{"compound": "Fm-3m Pt(110) on Pnma CaSnO3(010), fit 4", "method": "r2SCAN+rVV10", "remark": "this method failed a lab check: work of separation", "separation work [J/m2]": 2.01}
{"compound": "Al₄C₃(0001)/Mg₂Sn(111) interface", "method": "r2SCAN+rVV10", "separation work [J/m2]": 0.703, "shortest interfacial contact distance [angstrom]": 2.37, "interface dipole (ID) [eV]": -0.484}
{"compound": "RuO₂(110)/Sc₃InN(100) interface", "method": "r2SCAN+rVV10", "separation work [J/m2]": 6.09, "shortest interfacial contact distance [angstrom]": 2.08, "ΔΦ (RuO₂ relative to Sc₃InN) [eV]": 2.11}
{"compound": "Na₂Te(111)/TeO₃(101̄1) interface", "method": "r2SCAN+rVV10", "separation work [J/m2]": 2.02, "shortest interfacial contact distance [angstrom]": 2.07, "interface dipole (ID) [eV]": -4.81}